Simulation summary

With r2SCAN+rVV10, we obtain for the band of the Mo-Cl stretch of Cl bonded to Mo (one mode per cell) at the reacting site before the step O-MoCl3(OH)* + H2O → O-MoCl2(OH)2* + HCl (earlier: MoCl5 binds at O-H and loses Cl as HCl, then H2O replaces the grafted group's Cl with OH, releasing HCl) on α-cristobalite SiO2(101) with 4.9 single silanols per nm² (1.6 nm² cell) a mean length of the bonds involved in the stretch of 2.264 Å and a bond-projected interatomic force constant in Cartesian coordinates of 14.1 eV/Å².